First-principles data

diamond cubic elemental silicon [Fd3̄m, no. 227], Zn-Cu pair (Zn_Si–Cuᵢ), charge 0, spin 1/2, about Cs symmetry, nucleus: Cu with 1 Zn at 2.32 Å and 7 Si at 2.52 to 2.89 Å, part of the defect, 2.53 Å from the atom with the most spin
functional: r²SCAN on HSE06 geometries
remark: transition-metal guests' couplings missed their lab check; the orbital term is left out, and may be large
⁶³Cu anisotropic hyperfine constant b (A∥ = a + 2b): -21.9 MHz